DFT (r2SCAN) predicts that Sc$_{5}$NiPd$_{2}$ in Pbam has an electric field gradient (EFG) V$_{zz}$ at nickel nuclei of 7.53 ×10²¹ V/m², an EFG asymmetry parameter η at the Ni site of 0.35, a Ni quadrupolar coupling magnitude of 29.5 MHz, a highest pure quadrupole resonance frequency of nickel of 15.0 MHz, an electric field gradient (EFG) V$_{zz}$ at palladium nuclei of 7.64 ×10²¹ V/m² and an EFG asymmetry parameter η at the Pd site of 0.55.
r²SCAN+U+rVV10 predicts that RbCuAuBr$_{6}$ in P1 has a Cu atomic magnetic moment μ(Cu) of 0.46 μB.